B2GP-PLYP-D3(BJ)//ωB97X-D3(BJ) run on gaseous Pd(OAc), name: (acetato)palladium (remark: not checked against measurements) finished: adiabatic ionization energy = 8.51 eV, adiabatic electron affinity (the anion is rearranged) = 1.55 eV, anion vertical detachment energy (the anion is rearranged) = 2.57 eV
ωB97M-V//ωB97X-D3(BJ) run on gaseous SeCl(OiPr), name: chloro(isopropoxo)selenium (remark: not checked against measurements; the ion is at best metastable) finished: adiabatic ionization energy = 8.43 eV
B2GP-PLYP-D3(BJ)//ωB97X-D3(BJ) run on gaseous MoO2H2, name: dihydridodioxomolybdenum (remark: not checked against measurements) finished: adiabatic ionization energy (the cation is rearranged) = 8.78 eV, vertical electron affinity = 1.50 eV, adiabatic electron affinity = 2.12 eV, anion vertical detachment energy = 2.52 eV
ωB97M-V//ωB97X-D3(BJ) run on gaseous InF2(SMe2), name: (dimethyl sulfide)difluoroindium (remark: not checked against measurements) finished: adiabatic ionization energy = 7.25 eV
ωB97M-V//ωB97X-D3(BJ) run on gaseous NH2CH2CH2 (remark: not checked against measurements) finished: adiabatic ionization energy (the cation is rearranged) = 5.17 eV
PBE0-D3(BJ)//ωB97X-D3(BJ) run on gaseous Ni(OMe)2, name: dimethoxonickel (remark: not checked against measurements; a ground state's spin is unsure) finished: adiabatic ionization energy = 8.89 eV
r2SCAN-D4//ωB97X-D3(BJ) run on gaseous Mo(allyl)3, name: tris(allyl)molybdenum (remark: not checked against measurements; a ground state's spin is unsure) finished: adiabatic ionization energy = 6.33 eV
r2SCAN-D4//ωB97X-D3(BJ) run on gaseous GaCl2(NMe2), name: dichloro(dimethylamido)gallium (remark: not checked against measurements) finished: adiabatic ionization energy = 8.15 eV, adiabatic electron affinity = 1.32 eV, anion vertical detachment energy = 2.28 eV